Relaxed structures from a DFT study of cleavage through a sheet of Sb on Rh sites in the (111) plane of Rh (Fm-3m); 4.0 Sb per nm² or 1 per 4 primitive cells of the plane, neutral cell, cut between atomic planes 2.19 Å apart

They can include metastable forms, forms that only their symmetry keeps from distorting, and reference structures, such as a clean host or a free molecule. Many lattices were held, and may come from another functional. Learned potentials proposed many of the starting structures, and made any amorphous part.

A slab (27 Rh and 1 Sb atoms), relaxed in r2SCAN with the first 4 atoms held:
28
Lattice="5.3743 0 0 2.6871 4.6543 0 0 0 25.7" pbc="T T F"
Rh 1.344 0.775 12.832
Rh 4.031 0.775 12.832
Rh 2.687 3.103 12.832
Rh 5.375 3.103 12.832
Rh 1.344 0.775 6.295
Rh 4.031 0.771 6.301
Rh 2.684 3.104 6.301
Rh 5.378 3.104 6.301
Rh 2.689 1.552 8.442
Rh 5.373 1.552 8.442
Rh 4.031 3.876 8.442
Rh 6.718 3.878 8.445
Rh 0.001 0 10.622
Rh 2.687 0 10.622
Rh 1.344 2.326 10.622
Rh 4.031 2.327 10.628
Rh 2.688 1.551 15.04
Rh 5.374 1.551 15.04
Rh 4.031 3.878 15.04
Rh 6.718 3.878 15.007
Rh 0.006 0.003 17.227
Rh 2.682 0.003 17.227
Rh 1.344 2.321 17.227
Rh 4.031 2.327 17.215
Rh 4.031 0.787 19.387
Rh 2.697 3.097 19.387
Rh 5.365 3.097 19.387
Sb 1.344 0.775 19.709

A periodic cell of the crystal with a sheet of the guest (Rh27Sb), relaxed in r2SCAN:
{"group": "R-3m", "cell": {"a": 5.374, "c": 46.508}, "sites": [["Rh", "6c", 0, 0, 0.143], ["Rh", "6c", 0, 0, 0.2852], ["Rh", "6c", 0, 0, 0.4298], ["Rh", "9e", 0, 0.5, 0], ["Rh", "18h", 0.0002, 0.5001, 0.857], ["Rh", "18h", 0.0003, 0.5002, 0.429], ["Rh", "18h", 0.0033, 0.5016, 0.2847], ["Sb", "3a", 0, 0, 0]]}
